| Compound | Space group | Method | K0 [GPa] |
|---|---|---|---|
| YIn2ScN4 | C2/m, monoclinic | GGA-PBEsol | 182 |
| PtAlSi | P4/nmm | GGA-PBEsol | 156 |
| Na3KSiCN4 | Cm, monoclinic | PET-OMat-S (machine-learned potential) | 32 |
| GaBiSO6 | P312, trigonal | PET-OMat-S (machine-learned potential) | 154 |
| Ag2LaSrP2 | P-3m1, trigonal | PET-OMAD-S (machine-learned potential) | 68 |
| CuCoMo6 | Pm-3, cubic | MACE-MPA-0 (machine-learned potential) | 263 |
| CdNaKSiS2Se2 | P1, triclinic | PET-MAD-S 1.6 (machine-learned potential) | 32 |
| Cu3PtNi2 | P3m1 | GGA-PBEsol | 206 |